## Ta2OTe4Br10 (P-1, triclinic)
r²SCAN+D4 results
ΔHf: -0.93 eV per atom